caesium hydride (CsH) [P-6m2] by r²SCAN+rVV10 -> density 3.68 g/cm³, cohesive energy 1.83 eV/atom [measured: CsH (Fm-3m): cohesive energy 82.7 kcal/mol (298 K); CsH (rock salt, Fm-3m): density 3.42 g/cm³ (direct determination)]
Ca4Mg2N3 [P-3m1] by r2SCAN -> density 2.39 g/cm³, energy above competing phases 73 meV/atom, cohesive energy 3.70 eV/atom, states at Fermi level 0.23 per eV per atom
γ-SnF2 [P41212] by r²SCAN+rVV10 -> density 4.99 g/cm³, energy above competing phases 9 meV/atom, cohesive energy 4.18 eV/atom [measured: SnF2 (C2/c): cohesive energy 3.81 eV per atom (heats of formation); SnF2 (monoclinic, C2/c): density 4.78 g/cm³ (292 K)]
Mg2Al2Se5 [P-3m1] by rev-vdW-DF2 -> density 3.91 g/cm³, energy above competing phases 19 meV/atom
Mg2Rh5SiB2 [P4/mbm] by r2SCAN -> density 8.23 g/cm³, energy above competing phases -102 meV/atom, cohesive energy 5.52 eV/atom, states at Fermi level 0.18 per eV per atom
TbB3O6 [C2/c] by r²SCAN+rVV10 -> density 5.02 g/cm³, energy above competing phases 25 meV/atom
LiNpSiO5 [Cc] by r2SCAN -> density 5.31 g/cm³, energy above competing phases 59 meV/atom, cohesive energy 6.09 eV/atom
Ca3GeTe4 [R3m] by r²SCAN+rVV10 -> density 4.64 g/cm³, energy above competing phases 26 meV/atom, cohesive energy 4.03 eV/atom